Simulation summary

a-InGaZnO (In:Ga:Zn = 4:1:1), In atom (bonded to 5 O; 3.01 Å from the defect) at interstitial H (charge +1; as a hydroxyl; nearest metals Zn at 2.5 Å, In at 2.6 Å, Ga at 2.6 Å, In at 2.7 Å and In at 3.0 Å) by r2SCAN meta-GGA (remark: such values missed their lab check, which had only other elements; a learned potential made the glass) → C_Q(¹¹⁵In) -288 MHz, electric field gradient asymmetry parameter 0.79
amorphous InGaZnO4, In atom (bonded to 4 O; 3.09 Å from the defect) at interstitial H (charge +1; as a hydroxyl; nearest metals Ga at 2.5 Å, In at 2.7 Å, In at 2.8 Å, Ga at 3.1 Å and In at 3.1 Å) by r2SCAN meta-GGA (remark: such values missed their lab check, which had only other elements; a learned potential made the glass) → C_Q(¹¹⁵In) -149 MHz, electric field gradient asymmetry parameter 0.30
a-InGaZnO (In:Ga:Zn = 5:1:3), In atom (bonded to 6 O at 2.10 to 2.52 Å), defect-free, quenched sample 1 by LAK on r2SCAN geometries (remark: such values missed their lab check, which had only other elements; a learned potential made the glass) → C_Q(¹¹⁵In) 258 MHz
amorphous In-Ga-Zn oxide (In:Ga:Zn = 4:2:3), In atom (with a share of the trapped electrons; neighbours O at 2.19, 2.20, 2.24, 2.28 and 2.63 Å; nearest metal Ga at 2.78 Å; 1.84 Å from the defect) at an O vacancy (charge 0; the missing O was bonded to 2 In and 1 Ga; nearest metals Ga at 1.4 Å, In at 1.8 Å, In at 2.3 Å, Zn at 2.7 Å and Zn at 3.4 Å) by r2SCAN meta-GGA (remark: such values missed their lab check, which had only other elements; a learned potential made the glass; the sign means little, as η is near 1) → C_Q(¹¹⁵In) -227 MHz, electric field gradient asymmetry parameter 1
a-InGaZnO (In:Ga:Zn = 2:1:1), In atom (bonded to 5 O; 3.46 Å from the defect) at interstitial H (charge -1; as H on metal; nearest metals Ga at 1.5 Å, In at 2.3 Å, In at 2.9 Å, In at 3.1 Å and In at 3.3 Å) by r2SCAN meta-GGA (remark: such values missed their lab check, which had only other elements; a learned potential made the glass; usually not the lowest form at this charge; includes a lasting rearrangement of the glass) → C_Q(¹¹⁵In) -308 MHz, electric field gradient asymmetry parameter 0.54
a-InGaZnO (In:Ga:Zn = 1:1:4), In atom (bonded to 5 O; 3.93 Å from the defect) at interstitial H (charge -1; as H on metal; nearest metals Ga at 1.5 Å, Ga at 2.3 Å, Zn at 2.5 Å, Zn at 3.0 Å and Ga at 3.1 Å) by HSE06 on r2SCAN geometries (remark: such values missed their lab check, which had only other elements; a learned potential made the glass; usually not the lowest form at this charge) → C_Q(¹¹⁵In) 63 MHz
amorphous In-Zn oxide (In:Zn = 5:1), In atom (bonded to 5 O; 3.73 Å from the defect) at interstitial H (charge +1; as a hydroxyl; nearest metals In at 2.5 Å, In at 2.7 Å, In at 2.8 Å, In at 2.8 Å and In at 2.9 Å) by r2SCAN meta-GGA (remark: such values missed their lab check, which had only other elements; a learned potential made the glass) → C_Q(¹¹⁵In) 297 MHz, electric field gradient asymmetry parameter 0.63
amorphous In2O3, In atom (bonded to 4 O and 1 H; to 4 O without the defect; 2.20 Å from the defect) at an O vacancy holding one H (charge +1; as H on metal; the missing O was bonded to 3 In; nearest metals In at 2.2 Å, In at 2.2 Å, In at 2.3 Å, In at 3.8 Å and In at 3.8 Å) by r2SCAN meta-GGA (remark: such values missed their lab check, which had only other elements; a learned potential made the glass) → C_Q(¹¹⁵In) -245 MHz, electric field gradient asymmetry parameter 0.89
amorphous In-Ga-Zn oxide (In:Ga:Zn = 3:2:1), In atom (bonded to 5 O; 3.88 Å from the defect) at interstitial H (charge -1; as a hydroxyl; nearest metals Ga at 2.3 Å, Zn at 2.5 Å, Ga at 2.6 Å, In at 2.8 Å and In at 2.8 Å) by LAK on r2SCAN geometries (remark: such values missed their lab check, which had only other elements; a learned potential made the glass; metals trap two of the electrons, and in HSE06 such forms are almost never as stable as charge +1; includes a lasting rearrangement of the glass) → C_Q(¹¹⁵In) 160 MHz
amorphous In-Zn oxide (In:Zn = 1:1), In atom (bonded to 6 O; 3.06 Å from the defect) at interstitial H (charge -1; as H on metal; nearest metals Zn at 1.7 Å, In at 1.8 Å, In at 3.1 Å, Zn at 3.1 Å and In at 3.3 Å) by LAK on r2SCAN geometries (remark: such values missed their lab check, which had only other elements; a learned potential made the glass; usually not the lowest form at this charge; includes a lasting rearrangement of the glass) → C_Q(¹¹⁵In) 188 MHz
amorphous In-Ga-Zn oxide (In:Ga:Zn = 3:1:1), In atom (bonded to 5 O; to 6 O without the defect; 3.64 Å from the defect) at an O vacancy holding one H (charge -1; as H on metal; the missing O was bonded to 3 In; nearest metals In at 1.8 Å, In at 2.0 Å, In at 2.5 Å, Zn at 2.6 Å and In at 3.6 Å) by HSE06 on r2SCAN geometries (remark: such values missed their lab check, which had only other elements; a learned potential made the glass; metals trap two of the electrons, and in HSE06 such forms are almost never as stable as charge +1) → C_Q(¹¹⁵In) -376 MHz
amorphous In-Ga-Zn oxide (In:Ga:Zn = 5:1:6), In atom (bonded to 5 O at 2.03 to 2.18 Å), defect-free, quenched sample 4 by r2SCAN meta-GGA (remark: such values missed their lab check, which had only other elements; a learned potential made the glass) → C_Q(¹¹⁵In) 114 MHz, electric field gradient asymmetry parameter 0.79
a-InGaZnO (In:Ga:Zn = 3:1:2), In atom (bonded to 6 O at 2.12 to 2.25 Å), defect-free, quenched sample 5 by HSE06 on r2SCAN geometries (remark: such values missed their lab check, which had only other elements; a learned potential made the glass) → C_Q(¹¹⁵In) -183 MHz
a-InGaZnO (In:Ga:Zn = 2:1:3), In atom (bonded to 5 O at 2.05 to 2.22 Å), defect-free, quenched sample 2 by r2SCAN meta-GGA (remark: such values missed their lab check, which had only other elements; a learned potential made the glass) → C_Q(¹¹⁵In) -310 MHz, electric field gradient asymmetry parameter 0.79
amorphous In-Ga-Zn oxide (In:Ga:Zn = 2:2:1), In atom (bonded to 6 O at 2.15 to 2.48 Å), defect-free, quenched sample 7 by r2SCAN meta-GGA (remark: such values missed their lab check, which had only other elements; a learned potential made the glass; the sign means little, as η is near 1) → C_Q(¹¹⁵In) -178 MHz, electric field gradient asymmetry parameter 0.97
amorphous In-Zn mixed oxide with a molar In-to-Zn ratio of 2:1, In atom (bonded to 5 O at 2.10 to 2.25 Å), defect-free, quenched sample 1 by r2SCAN meta-GGA (remark: such values missed their lab check, which had only other elements; a learned potential made the glass; the sign means little, as η is near 1) → C_Q(¹¹⁵In) -183 MHz, electric field gradient asymmetry parameter 0.94
a-InGaZnO (In:Ga:Zn = 2:3:1), In atom (bonded to 5 O; 3.86 Å from the defect) at an O vacancy holding one H (charge +1; as H on metal; the missing O was bonded to 1 In and 2 Ga; nearest metals Ga at 2.0 Å, In at 2.0 Å, Ga at 2.4 Å, Ga at 3.5 Å and Zn at 3.5 Å) by LAK on r2SCAN geometries (remark: such values missed their lab check, which had only other elements; a learned potential made the glass) → C_Q(¹¹⁵In) 203 MHz
a-InGaZnO (In:Ga:Zn = 10:1:1), In atom (bonded to 6 O; 3.99 Å from the defect) at an O vacancy holding one H (charge +1; as H on metal; the missing O was bonded to 3 In; nearest metals In at 2.0 Å, In at 2.3 Å, In at 2.4 Å, In at 3.1 Å and In at 3.6 Å) by r2SCAN meta-GGA (remark: such values missed their lab check, which had only other elements; a learned potential made the glass) → C_Q(¹¹⁵In) 134 MHz, electric field gradient asymmetry parameter 0.47
amorphous In-Zn oxide (In:Zn = 1:3), In atom (bonded to 4 O and 1 H; to 5 O without the defect; 1.94 Å from the defect) at an O vacancy holding one H (charge -1; as H on metal; the missing O was bonded to 1 In and 3 Zn; nearest metals Zn at 1.9 Å, Zn at 2.0 Å, Zn at 2.1 Å, In at 2.1 Å and Zn at 3.0 Å) by HSE06 on r2SCAN geometries (remark: such values missed their lab check, which had only other elements; a learned potential made the glass; it may ionize in a larger cell; metals trap two of the electrons, and in HSE06 such forms are almost never as stable as charge +1) → C_Q(¹¹⁵In) -136 MHz
amorphous In-Zn mixed oxide with a molar In-to-Zn ratio of 1:2, In atom (bonded to 5 O at 2.08 to 2.18 Å), defect-free, quenched sample 2 by HSE06 on r2SCAN geometries (remark: such values missed their lab check, which had only other elements; a learned potential made the glass) → C_Q(¹¹⁵In) 158 MHz
amorphous In-Ga-Zn oxide (In:Ga:Zn = 1:2:1), In atom (bonded to 6 O; 3.78 Å from the defect) at an O vacancy holding one H (charge -1; as H on metal; the missing O was bonded to 3 In and 1 Ga; nearest metals Ga at 2.3 Å, In at 2.3 Å, In at 2.4 Å, In at 2.5 Å and Zn at 3.1 Å) by LAK on r2SCAN geometries (remark: such values missed their lab check, which had only other elements; a learned potential made the glass; it may ionize in a larger cell; metals trap two of the electrons, and in HSE06 such forms are almost never as stable as charge +1; includes a lasting rearrangement of the glass; the sign means little, as η is near 1) → C_Q(¹¹⁵In) 213 MHz